Simulation summary

Q: What does r²SCANh give for beryllium aluminum silicate (space group P6/mcc)?
A: The formation energy is -3.11 eV atom⁻¹.
Experiment gives it a formation enthalpy of -9007 kJ/mol (beryl, 298 K).

Task: estimate the BEEF-vdW result for Cs<sub>3</sub>Cu<sub>2</sub>I<sub>5</sub> (space group Pnma).
Answer: formation energy -1.07 eV atom⁻¹

Task: estimate the B3LYP result for langbeinite-type thallium cadmium sulfate.
Answer: formation energy -1.40 eV atom⁻¹

Q: What does r²SCAN+D3 give for rock-salt MgS (space group Fm-3m)?
A: The formation energy is -1.72 eV atom⁻¹.
In the lab, it shows a formation enthalpy of -345.6 kJ/mol (cubic, 298 K).